Computed values

| Formula | Space group | Case | Theory | Remark | Result |
|---|---|---|---|---|---|
| amorphous Ga-Zn mixed oxide with a molar Ga-to-Zn ratio of 2:1 | - | O atom (bonded to 2 Ga and 1 Zn; 3.50 Å from the defect) at interstitial H (charge +1; as a hydroxyl; nearest metals Zn at 2.3 Å, Ga at 2.4 Å, Ga at 2.9 Å, Zn at 3.0 Å and Ga at 3.1 Å) | HSE06 on r2SCAN geometries | such values missed their lab check; a learned potential made the glass; includes a lasting rearrangement of the glass | ¹⁷O quadrupole coupling C_Q (eQV_zz/h) 6.03 MHz |
| A-La2O3 | - | C_La, net magnetization 3 μB (q = +4), 2 μB (q = +3), metastable geometry for q = +3 | DD-r2SCAN | it has rearranged away from the named sites; the same atoms are lower as another defect; the spin is unsure; from an extrapolated curve; such values missed their lab check | E(q = +4, R_eq of q = +3) − E(q = +4, R_eq of q = +4) 1.08 eV; S (q = +4, from the q = +3 geometry) 40 |
| a-Al2O3 (7.2 OH/nm²) | - | N atom (in C12H31MoN4; bonded to C and Mo; one of 2 alike) of reacted Mo(NtBu)2(NMe2)2 (turned into C12H31MoN4 (with H from the slab, on O)), surface coverage 0.45 nm⁻² | r2SCAN ΔSCF on r2SCAN+rVV10 geometries | not checked against measurements; one small patch, and a learned potential made the glass; the surface is metastable, as it has a lower form; other products may be lower | core-level N 1s binding-energy shift (relative to N bonded to C and Mo in gaseous Mo(NtBu)2(NMe2)2) 0.67 eV; initial-state part of the N 1s shift (relative to N bonded to C and Mo in gaseous Mo(NtBu)2(NMe2)2) 1.24 eV; final-state (screening) part of the N 1s shift (relative to N bonded to C and Mo in gaseous Mo(NtBu)2(NMe2)2) -0.57 eV |
| gas-phase protolytic ligand exchange between Co(CH2CHCH2)(CO)3 and HN(CH3)2 forming Co(N(CH3)2)(CO)3 and CH3CHCH2 | - | - | PW6B95-D3(BJ)//ωB97X-D3(BJ) | the same calculation in ωB97M-V missed its lab check on activation energies | activation enthalpy ΔH‡ at 298 K for the triplet pathway from isolated reactants 126.8 kJ/mol |
| gas-phase proton-transfer ligand exchange between WOF4 and CH3CH(CH3)OH forming WO(CH3CH(CH3)O)F3 + HF | - | - | transition-state theory with Eckart tunneling on r2SCAN-D4//ωB97X-D3(BJ) | the same calculation in ωB97M-V missed its lab check on rates; overstated, as the saddle lies below the reactants | decadic logarithm of the reaction rate constant in cm³ per molecule per second at 100 °C in the high-pressure limit -13.4; decadic logarithm of the reaction rate constant in cm³ per molecule per second at 200 °C in the high-pressure limit -13.8; decadic logarithm of the reaction rate constant in cm³ per molecule per second at 300 °C in the high-pressure limit -14.0; decadic logarithm of the reaction rate constant in cm³ per molecule per second at 400 °C in the high-pressure limit -14.2 |
| IrO2 | P42/mnm, #136 | Zr diffusing by the vacancy mechanism, replacing iridium, with an iridium-site vacancy as its partner | PBEsol on r2SCAN geometries | not checked against measurements; a structure wasn't relaxed in its final electronic state; activation energies built on it missed their lab check | E_m along [001] 4.90 eV; upper limit on the migration energy for diffusion in all three dimensions 4.90 eV; highest transition-state energy among the impurity hops, referenced to the ground-state impurity–vacancy complex 2.60 eV |
| Si30C10O55H30 model of organosilicate glass (SiCOH) with a methyl-to-silicon ratio of 1:3 | - | reaction Si-O + CH3OH → Si-OCH3 + H-O of one molecule with one Si-O bond, at the saddle point for breaking a typical 1.62 Å bond between the Si under attack (4 O neighbors) and the leaving O (2 Si neighbors, bond angle 136°) | r2SCAN+rVV10 | the glass is a bond-switching model; the highest of 2 saddles | Bader charge on Si at the site of attack 3.26 e; net atomic charge of the leaving O from Bader analysis -1.54 e; Bader charge of the oxygen from the molecule -1.34 e; QTAIM charge of the transferred H atom 0.65 e |
| amorphous Ga-Zn mixed oxide with a molar Ga-to-Zn ratio of 1:1 | - | O atom (neighbours Ga at 1.85 Å (which has 4 O), Ga at 1.86 Å (5 O), Zn at 2.00 Å (4 O); 1.65 Å from the defect) at an O vacancy (charge +2; the missing O was bonded to 2 Ga and 1 Zn; nearest metals Zn at 1.8 Å, Ga at 2.0 Å, Ga at 2.4 Å, Ga at 3.0 Å and Zn at 3.2 Å) | r2SCAN with half a core hole | such values missed their lab check; a learned potential made the glass | oxygen K-edge absorption threshold shift ΔE relative to the same atom in the absence of the defect 0.12 eV; shift in the center of gravity of the O K-edge absorption relative to the same atom without the defect 0.00 eV |